Computed values

- GaZrHf (#69): r²SCAN density of states at the Fermi level 0.82 per eV per atom
- Pd5BaSi3 (#63): r²SCAN density of states at the Fermi level 0.36 per eV per atom